1. Y12Co6Te in Im-3: r²SCAN electric field gradient (EFG) Vzz at yttrium nuclei -6.74 ×10²¹ V/m², Y-site field-gradient asymmetry parameter 0.62, electric field gradient (EFG) Vzz at cobalt nuclei -5.89 ×10²¹ V/m², Co-site field-gradient asymmetry parameter 0.93, magnitude of CQ(Co) 59.9 MHz, highest ν_NQR(Co) 11.6 MHz